Computed values

1. In<sub>12</sub>La<sub>3</sub>Ca [P4/mmm, no. 123], neutral La monovacancy (VLa) (site 1 of 2), 32-atom cell: PBEsol density of states within about 0.4 eV of the Fermi level 0.544 states/eV per atom
2. SnSc<sub>2</sub>S<sub>4</sub> [P4/mmm, no. 123], N replacing S (NS) (next to 4 Sc and 2 Sn), 6.25% N: optB88-vdW density of states within about 0.4 eV of the Fermi level 0.288 states/eV per atom
3. Ti<sub>2</sub>HfScSb<sub>2</sub> [I4mm, no. 107]: HSE06 density of states within about 0.4 eV of the Fermi level 0.601 states/eV per atom
4. ordered Hf<sub>0.25</sub>Zr<sub>0.75</sub>Co [Pmmm, no. 47]: HSE06 density of states within about 0.4 eV of the Fermi level 0.877 states/eV per atom
5. IrBa<sub>2</sub>O<sub>4</sub> [I4/mmm, no. 139]: HSE06 density of states within about 0.4 eV of the Fermi level 0.378 states/eV per atom
6. RuCaBN [P4/nmm, no. 129]: HSE12+SOC density of states within about 0.4 eV of the Fermi level 0.324 states/eV per atom
7. BaAg2Sn2 [I4/mmm]: HSE06 density of states within about 0.4 eV of the Fermi level 0.334 states/eV per atom
8. Al<sub>5</sub>Cu<sub>2</sub> [R-3m, no. 166]: r²SCAN density of states within about 0.4 eV of the Fermi level 0.326 states/eV per atom
9. In<sub>2</sub>AuBaGe [I4mm, no. 107], Mg replacing In (MgIn), 1 in 10: HSE06 density of states within about 0.4 eV of the Fermi level 0.286 states/eV per atom
10. SnSi<sub>3</sub>CGe<sub>3</sub> [Pmm2, no. 25], Al replacing Si (AlSi) (next to 2 C), 8.33% Al: OFR2 density of states within about 0.4 eV of the Fermi level 0.137 states/eV per atom
11. antiperovskite Sc3InN [Pm-3m]: LDA density of states within about 0.4 eV of the Fermi level 0.476 states/eV per atom
12. Ni<sub>5</sub>Co<sub>3</sub> [P2/m, no. 10], neutral Ni monovacancy (VNi) (site 3 of 3), 32-atom cell: r²SCAN density of states within about 0.4 eV of the Fermi level 0.948 states/eV per atom, spin polarisation near the Fermi level -70.92 %, net spin moment of the cell 36.24 μB, largest spin moment on one atom 2.082 μB
13. Co<sub>2</sub>Sc<sub>5</sub>As [Fmmm, no. 69], P replacing As (PAs), 1 in 4: PBEsol density of states within about 0.4 eV of the Fermi level 1.014 states/eV per atom
14. Y6CoBiSb [P-6]: PBEsol density of states within about 0.4 eV of the Fermi level 1.167 states/eV per atom, energy of mixing from Y6CoBi2 and Y6CoSb2 in the P-62m structure -0.255 meV/atom
15. LaAuSi [P-6m2], Y substituting for La, 1 in 8: SOGGA density of states within about 0.4 eV of the Fermi level 0.681 states/eV per atom
16. Al<sub>4</sub>Pd<sub>3</sub>PtCa<sub>2</sub> [P-4m2, no. 115], neutral Pt monovacancy (VPt), 40-atom cell: r²SCAN+rVV10 density of states within about 0.4 eV of the Fermi level 0.423 states/eV per atom
17. Ti2Ni2Ag [P4/mbm], Nb substituting for Ti, 1 in 12: r²SCAN density of states within about 0.4 eV of the Fermi level 0.767 states/eV per atom
18. Ni<sub>14</sub>MnAs [P4/mmm, no. 123], neutral Ni monovacancy (VNi) (site 1 of 5), 32-atom cell: PBEsol density of states within about 0.4 eV of the Fermi level 1.335 states/eV per atom, spin polarisation near the Fermi level -33.03 %, largest spin moment on one atom 3.001 μB
19. PdTi [P4/mmm, no. 123], Co replacing Pd (CoPd), 1 in 16: PBEsol density of states within about 0.4 eV of the Fermi level 1.149 states/eV per atom
20. Co<sub>3</sub>MoSi<sub>4</sub> [R3, no. 146], Al replacing Si (AlSi) (next to 6 Co, 1 Mo and 6 Si), 1 in 16: PBEsol density of states within about 0.4 eV of the Fermi level 0.760 states/eV per atom
21. Ga<sub>2</sub>CuPd<sub>3</sub> [P4/mmm, no. 123], Au replacing Cu (AuCu), 1 in 4: r²SCAN+rVV10 density of states within about 0.4 eV of the Fermi level 0.342 states/eV per atom
22. BaMg2AgIn [I4mm], Zn substituting for Ag, 20% Zn: sX-LDA density of states within about 0.4 eV of the Fermi level 0.658 states/eV per atom
23. epsilon-dititanium nitride, O replacing N (ON), 1 in 8: r²SCAN density of states within about 0.4 eV of the Fermi level 0.474 states/eV per atom
24. FeZr<sub>3</sub> [P4/mmm, no. 123], Co replacing Fe (CoFe), 1 in 8: HSE06 density of states within about 0.4 eV of the Fermi level 0.784 states/eV per atom, spin polarisation near the Fermi level -3.88 %, net spin moment of the cell 7.388 μB, largest spin moment on one atom 1.973 μB